{"compound": "NiAs-type CrTe", "space_group": "P63/mmc", "method": "r2SCAN meta-GGA", "net magnetic moment [μB per atom]": 1.94, "measured": "saturation moment per atom = 1.2 μB (hexagonal pyrrhotite structure, 0 K)"}
{"compound": "rhombohedral cobalt aluminide", "space_group": "No. 166", "method": "DFT (PBEsol)", "net magnetic moment [μB per atom]": 0.30}